Simulation summary

HSE06 hybrid DFT run on hexagonal gallium nitride, arsenic-manganese pair (AsN–MnGa), charge 0, spin 2, about C3v symmetry, nucleus: Ga with 4 N at 1.92 to 1.99 Å, 2.8 Å from the atom with the most spin, mean of 3 alike (remark: the isotropic part lacks core polarization) finished: principal ⁶⁹Ga hyperfine value (smallest in size) = 3.68 MHz, principal ⁶⁹Ga hyperfine value (middle in size) = 4.20 MHz, principal ⁶⁹Ga hyperfine value (largest in size) = 5.90 MHz